DFT results

crystal & case & functional & remark & infrared intensity (per cell, field normal to the surface) [km/mol] \\
\hline
otherwise hydrogen-saturated 2×1 silicon (001) surface & band of the rock of SbH2 bonded to Ge (one mode per cell) at the reacting site after the step SbH3(g) → SbH2* + H* (at the two atoms of one dimer (bare Ge and bare Ge)), 2.4 nm² surface cell & rev-vdW-DF2 & not checked against measurements; the product may have lower forms & 1.1 \\